According to HSE06+D3(BJ), CuIrI6 (C2/m) (remark: doubtful: it includes the strain energy of another functional's geometry) has a heat of formation of -0.42 eV/atom.

According to DFT (LDA), ScTiSnN (P-3m1) (remark: doubtful: it includes the strain energy of another functional's geometry) has a heat of formation of -1.45 eV/atom.